ordered Ta0.8Nb0.2W (P4/mmm), (110)-oriented surface, thickness t = 9.1 Å / r²SCAN / mean nearest-neighbour (NN) spacing 2.740 Å / slab thickness between the outermost nuclei 6.856 Å / smallest interatomic separation 2.722 Å
Ba2In6Sn (P-3m1), (10-10)-oriented surface, thickness t = 11.7 Å / r²SCAN / mean nearest-neighbour (NN) spacing 3.139 Å / slab thickness between the outermost nuclei 10.25 Å / smallest interatomic separation 2.969 Å
ordered Mg0.25Cd0.25Zn0.5Se (Cm), (010)-oriented surface, thickness t = 6.2 Å / HSE06 / mean nearest-neighbour (NN) spacing 2.462 Å / slab thickness between the outermost nuclei 4.527 Å / smallest interatomic separation 2.388 Å
MgNbCo2, (110) film, about 9 Å thick, with Rh for the outermost Co / PBEsol / mean nearest-neighbour (NN) spacing 2.548 Å / thickness between the outermost atoms 7.277 Å / substituent–host NN distance in the slab 2.546 Å
La2Ni2Ga (C2/c), (010)-oriented surface, thickness t = 5.5 Å / r²SCAN / mean nearest-neighbour (NN) spacing 2.500 Å / slab thickness between the outermost nuclei 4.377 Å / smallest interatomic separation 2.311 Å
MnCoPtGa, (110)-cut slab, approximately 8 Å thick, with Ni on the outermost Co sites / PBEsol / mean nearest-neighbour (NN) spacing 2.504 Å / thickness between the outermost atoms 6.610 Å / substituent–host NN distance in the slab 2.420 Å
Ni2AsSe2 (P6_3/mmc), free-standing 2D crystal, 1 layer thick / r2SCAN+D3(BJ) / mean nearest-neighbour (NN) spacing 2.372 Å / thickness between the outermost atoms 4.843 Å / a-axis lattice constant 3.562 Å
TiNb2Mo (F-43m), (110)-oriented surface, thickness t = 9.1 Å / r²SCAN / mean nearest-neighbour (NN) spacing 2.679 Å / slab thickness between the outermost nuclei 6.874 Å / smallest interatomic separation 2.639 Å
Cr4Ga (I4/m), (100)-oriented surface, thickness t = 9.5 Å / r²SCAN (remark: doubtful) / mean nearest-neighbour (NN) spacing 2.515 Å / slab thickness between the outermost nuclei 9.525 Å / smallest interatomic separation 2.473 Å
FeNiTe (P-3m1), sheet, 1 layer / rVV10 / mean nearest-neighbour (NN) spacing 2.508 Å / thickness between the outermost atoms 4.624 Å / a-axis lattice constant 4.052 Å
Tb2Fe2CSi2 (C2/m), (010) surface, 7.8 Å film / PBEsol / mean nearest-neighbour (NN) spacing 2.107 Å / slab thickness between the outermost nuclei 5.876 Å / smallest interatomic separation 1.737 Å
Mg2B (P-3m1), (11-20)-oriented surface, thickness t = 9.4 Å / r²SCAN / mean nearest-neighbour (NN) spacing 2.395 Å / slab thickness between the outermost nuclei 8.259 Å / smallest interatomic separation 1.611 Å
La2Ni4P3 (I-4m2), (100) surface, 5.9 Å film / r²SCAN / mean nearest-neighbour (NN) spacing 2.397 Å / slab thickness between the outermost nuclei 4.197 Å / smallest interatomic separation 2.173 Å
Mg3ZnIn (C2/m), (001)-oriented surface, thickness t = 9.3 Å / PBEsol / mean nearest-neighbour (NN) spacing 2.777 Å / slab thickness between the outermost nuclei 7.841 Å / smallest interatomic separation 2.484 Å
ordered Ga1.5Al0.5NP (R3m), (11-20)-oriented surface, thickness t = 3.5 Å / r²SCAN / mean nearest-neighbour (NN) spacing 1.946 Å / slab thickness between the outermost nuclei 2.646 Å / smallest interatomic separation 1.805 Å
Pb3CdS2Se2 (R-3m), (10-10)-oriented surface, thickness t = 6.0 Å / HSE06 / mean nearest-neighbour (NN) spacing 2.665 Å / slab thickness between the outermost nuclei 7.079 Å / smallest interatomic separation 2.401 Å
Fe5Zn (Cmmm), (010) surface, 5.9 Å film / PBEsol / mean nearest-neighbour (NN) spacing 2.426 Å / slab thickness between the outermost nuclei 4.117 Å / smallest interatomic separation 2.399 Å
Ba2CuO3 (Immm), (100)-oriented surface, thickness t = 7.5 Å / r²SCAN / mean nearest-neighbour (NN) spacing 2.118 Å / slab thickness between the outermost nuclei 6.024 Å / smallest interatomic separation 1.921 Å
RhSbS3 (P2_1/m), free-standing 2D crystal, 2 layers thick / r2SCAN+D3(BJ) / mean nearest-neighbour (NN) spacing 2.427 Å / thickness between the outermost atoms 15.04 Å / average interlayer spacing 8.943 Å
MnIr3 (P-6m2), (11-20)-oriented surface, thickness t = 4.0 Å / PBEsol / mean nearest-neighbour (NN) spacing 2.334 Å / slab thickness between the outermost nuclei 2.571 Å / smallest interatomic separation 1.942 Å
SrNiCuSi (R3m), (11-20)-oriented surface, thickness t = 6.1 Å / r²SCAN / mean nearest-neighbour (NN) spacing 2.477 Å / slab thickness between the outermost nuclei 4.733 Å / smallest interatomic separation 2.247 Å
Al2VO5 (Cmcm), (001)-oriented surface, thickness t = 4.8 Å / r²SCAN / mean nearest-neighbour (NN) spacing 1.762 Å / slab thickness between the outermost nuclei 3.539 Å / smallest interatomic separation 1.716 Å
Mg2FeGa3 (Cmcm), (110) surface, 9.0 Å film / r²SCAN / mean nearest-neighbour (NN) spacing 2.627 Å / slab thickness between the outermost nuclei 8.012 Å / smallest interatomic separation 2.469 Å
α-copper(II) orthovanadate (P-1), (001)-oriented surface, thickness t = 6.1 Å / r²SCAN / mean nearest-neighbour (NN) spacing 1.751 Å / slab thickness between the outermost nuclei 4.654 Å / smallest interatomic separation 1.681 Å
NiCuAl3 (R3m), (11-20)-oriented surface, thickness t = 8.3 Å / r²SCAN / mean nearest-neighbour (NN) spacing 2.439 Å / slab thickness between the outermost nuclei 6.980 Å / smallest interatomic separation 2.322 Å
Zn2TaN3 (Cmc2_1), (100)-oriented surface, thickness t = 9.7 Å / HSE06 / mean nearest-neighbour (NN) spacing 1.931 Å / slab thickness between the outermost nuclei 7.994 Å / smallest interatomic separation 1.876 Å
CmAs, (001)-cut slab, ~12 Å thick, outermost Cm replaced by Er / PBEsol / mean nearest-neighbour (NN) spacing 2.889 Å / thickness between the outermost atoms 8.812 Å / substituent–host NN distance in the slab 2.867 Å
NpAl4 (Imma), (100)-oriented surface, thickness t = 4.4 Å / PBEsol (remark: not the ground state) / mean nearest-neighbour (NN) spacing 2.797 Å / slab thickness between the outermost nuclei 2.424 Å / smallest interatomic separation 2.737 Å
iron monosilicide, (110)-cut slab, approximately 14 Å thick, with Ru on the outermost Fe sites / PBEsol / mean nearest-neighbour (NN) spacing 2.349 Å / thickness between the outermost atoms 12.04 Å / substituent–host NN distance in the slab 2.376 Å
Hf4ZnGa (P4/mcc), (101)-oriented surface, thickness t = 4.0 Å / r²SCAN / mean nearest-neighbour (NN) spacing 2.748 Å / slab thickness between the outermost nuclei 2.559 Å / smallest interatomic separation 2.661 Å
aragonite CaCO3 (Pnma), (001) surface, 11.9 Å film / HSE06 / mean nearest-neighbour (NN) spacing 1.496 Å / slab thickness between the outermost nuclei 10.76 Å / smallest interatomic separation 1.258 Å
Y2Au2Bi (P4/mbm), (100)-oriented surface, thickness t = 7.9 Å / r²SCAN / mean nearest-neighbour (NN) spacing 2.960 Å / slab thickness between the outermost nuclei 6.261 Å / smallest interatomic separation 2.869 Å